First-principles data

crystal  symmetry  case  functional  remark  result
Ni$_{2}$PdCoSi$_{4}$  Pm, no. 6  biaxially strained by +3% in the (001) plane  MS-B86bl  -  average volume per atom 13 A^3/atom
Fe$_{3}$TiHfSb$_{2}$  R3m, no. 160  -  DFT-HSE06  -  average volume per atom 15 A^3/atom
ZrPd  P4/nmm  on the lattice of NbPd  PET-MAD-S 1.6 (machine-learned potential)  -  C44 81.31 GPa; Hill-averaged Poisson ratio 0.372
C54 TiSi$_{2}$  Fddd, no. 70  strained +2.25% in shear between [100] and [001]  SCAN  -  near-Fermi-level density of states (DOS, window half-width ≈ 0.2 eV) 0.349 states/eV per atom
AuNi$_{4}$La$_{2}$Si$_{3}$  P$\bar{4}$m2, no. 115  -  DFT-PBEsol  -  near-Fermi-level density of states (DOS, window half-width ≈ 0.2 eV) 0.690 states/eV per atom
AlInTe$_{2}$  I4/mcm, no. 140  -  MN12-SX  -  calculated direct band gap 1.207 eV
ReOF4  C2/c  -  DFT-PBEsol  -  highest spin magnetic moment among all atomic sites 0.863 Bohr magnetons
Hg$_{6}$S$_{3}$SeTe$_{2}$  Cm, no. 8  in the Cd$_{6}$S$_{3}$SeTe$_{2}$ lattice  DFT-r2SCAN  -  calculated electronic band gap 0.0 eV
Al$_{2}$InC  P6$_{3}$/mmc, no. 194  -  OFR2  -  near-Fermi-level density of states (DOS, window half-width ≈ 0.2 eV) 0.130 states/eV per atom
ZnPdLa  Pnma, no. 62  +2% uniaxial deformation along [001]  BEEF-vdW  -  near-Fermi-level density of states (DOS, window half-width ≈ 0.4 eV) 0.668 states/eV per atom
Al8P5As3  Amm2  -  PET-OMat-S (machine-learned potential)  -  bulk modulus 76 GPa
VHfO$_{4}$  I4$_{1}$md, no. 109  ε = +1.5% along [100], all other strain components zero  DFT-r2SCAN  -  average nearest-neighbor distance 1.942 Å; minimum first-shell coordination distance d$_{min}$ of V 1.906 Å; longest V bond length in the first coordination shell 2.045 Å
Ni$_{2}$AgIO$_{6}$  R3, no. 146  biaxially strained by +1% in the (0001) plane  DFT-r2SCAN  not the ground state  highest spin magnetic moment among all atomic sites 1.699 Bohr magnetons; strain energy E$_{s}$ 1.910 meV atom⁻¹; half-trace of the in-plane stress tensor (compression negative) 2.643 GPa
Ga$_{4}$AlCu$_{3}$Ca$_{2}$  P$\bar{4}$m2, no. 115  -  DFT-PBEsol  -  near-Fermi-level density of states (DOS, window half-width ≈ 0.2 eV) 0.382 states/eV per atom
Al$_{2}$Mg$_{3}$O$_{6}$  R3m, no. 160  -  r²SCAN+rVV10  -  average volume per atom 10 A^3/atom
Al$_{5}$N$_{2}$As$_{2}$Sb  Cm, no. 8  -  PET-MAD-S 1.6 (machine-learned potential)  -  bulk modulus 97 GPa
NbTaN$_{2}$  Cm, no. 8  at 6 gigapascals  DFT-r2SCAN  -  near-Fermi-level density of states (DOS, window half-width ≈ 0.2 eV) 0.242 states/eV per atom
C8H8OSe2  P-1  -  rVV10  -  average volume per atom 11 A^3/atom
K5Br4I  C2/m  on the lattice of Tl5Br4I  DFT-PBEsol  -  electron effective mass m* 0.36 m0
Mn$_{3}$Si  P6$_{3}$/mmc, no. 194  -  MACE-MPA-0 (machine-learned potential)  not the ground state  C44 29.20 GPa; Hill-averaged Poisson ratio 0.405; polycrystalline longitudinal sound velocity 5.197 km s⁻¹; polycrystalline transverse sound velocity 2.080 km s⁻¹; Debye characteristic temperature from elastic data 315.1 K
InLaCa$_{2}$S$_{4}$  P2/m, no. 10  biaxially strained by +1.2% in the (001) plane  DFT-r2SCAN  -  longest In bond length in the first coordination shell 3.111 Å; strain along the (001) plane normal -1.295 %
PbTiAs2O8  C2/m  +1.5% biaxial strain in the (010) plane  DFT-r2SCAN  -  average volume per atom 14 A^3/atom
Ag$_{6}$Au  R$\bar{3}$m, no. 166  at 2.5 gigapascals  EAM (force field)  -  average volume per atom 17 A^3/atom
Cu$_{3}$Ni$_{2}$  Immm, no. 71  biaxially strained by -1% in the (100) plane  MEAM (force field)  -  strain energy E$_{s}$ 2.120 meV atom⁻¹; half-trace of the in-plane stress tensor (compression negative) -2.997 GPa